DFT results

Calculations on the surface reaction CH$_3$CH$_2$CH_ads → CH$_3$CH$_2$C_ads + H_ads on TiN(100), N/Ti termination with r2SCAN+rVV10//rev-vdW-DF2 (remark: not checked against measurements) yield a reaction energy (each species adsorbed separately) of 0.66 eV.
Calculations on the reaction Al(dmap)I2* → Al(dmap)I* + I* on Al/Ni-terminated NiAl(110) (dmap: 1-dimethylamino-2-propoxide) with rev-vdW-DF2 (remark: this method puts whole depositions too far uphill; a bond is so stretched that an adsorbate may be little more than its pieces) yield a reaction energy (each species adsorbed separately) of -0.62 eV.
With rev-vdW-DF2//r2SCAN+rVV10, we obtain for the reaction MoOF4 → MoF4* + O* at a full inhibitor layer of acetylacetone (enol) (bound by Hacac → C5H7O2* + ½ H2; 3.3 per nm²) on Mo(110) (clean surface) (1.54 nm² cell) (remark: not checked against measurements) a reaction energy (from the separated reactants to the adsorbed products) of 0.37 eV.
Calculations on the reaction CH2NH* → CHNH* + H* on Si-terminated PtSi(011) (axes b < a < c) with r2SCAN+rVV10//rev-vdW-DF2 (remark: not checked against measurements) yield a reaction energy (each species adsorbed separately) of 0.33 eV.
With RPBE//r2SCAN+rVV10, we obtain for the reaction CH3O3S* + H2 → MeSO3H + H* at a full inhibitor layer of methanesulfonic acid (bound by MeSO3H → CH3SO3* + ½ H2; 6.1 per nm²) on W(110) (clean surface) (1.48 nm² cell) (remark: r2SCAN+rVV10 missed its lab check on layers' densities and losses) a reaction energy (from the separated reactants to the adsorbed products) of 0.49 eV, a reaction energy (from the separated reactants to the separated products) of -0.86 eV and a desorption energy of the gaseous product of -1.35 eV.
Calculations on the bond scission of adsorbed CH$_2$CHCHCH that gives CH$_2$CHCCH* and H* on ruthenium (10$\bar{1}$5) with optB88-vdW//rev-vdW-DF2 (remark: not checked against measurements) yield a reaction energy (each species adsorbed separately) of -0.49 eV.
Calculations on the reaction O-H* + Ru(acac)3 → O-Ru(acac)2* + Hacac (Ru(acac)3 = tris(acetylacetonato)ruthenium) on amorphous Ta$_2$O$_5$ surface with an OH density of 4.7 nm⁻² (1.27 nm² cell) with rev-vdW-DF2//r2SCAN+rVV10 (remark: not checked against measurements; one patch of a glass that a learned potential made; the slab has a lower form) yield a reaction energy (from the separated reactants to the adsorbed products) of -1.28 eV, a reaction energy (from the separated reactants to the separated products) of 0.29 eV and a desorption energy of the gaseous product of 1.58 eV.
With optB88-vdW//rev-vdW-DF2, we obtain for the reaction Ta(CH3O)N* → TaN* + CH3O* on N-terminated ε-TaN(10-11) (remark: this method puts whole depositions too far uphill) a reaction energy (each species adsorbed separately) of 0.01 eV.
Calculations on the reaction CH3C(O)O* → CH3CO* + O* on Ir(111) with RPBE//rev-vdW-DF2 (remark: not checked against measurements) yield a reaction energy (each species adsorbed separately) of 0.57 eV.
With HSE06-D3(BJ)//r2SCAN+rVV10, we obtain for the reaction O-H* + MoO2(acac)2 → O-MoO2(acac)* + Hacac (MoO2(acac)2 = bis(acetylacetonato)dioxomolybdenum) on amorphous WO$_3$ surface bearing 4.1 OH groups per square nanometer, a model of the native oxide on W metal (1.46 nm² cell) (remark: not checked against measurements; one patch of a glass that a learned potential made) a reaction energy (from the separated reactants to the separated products) of -0.97 eV.
Calculations on the reaction CHCHC(CHC)CHCH* + O* → CHCHC(CHC)CHC* + OH* on Ni(111) with rev-vdW-DF2 (remark: not checked against measurements) yield a reaction energy (each species adsorbed separately) of 0.18 eV.
With optB88-vdW//rev-vdW-DF2, we obtain for the reaction CH2NH* → CHNH* + H* on Co/Si-terminated CoSi(100) (remark: not checked against measurements) a reaction energy (each species adsorbed separately) of 0.51 eV.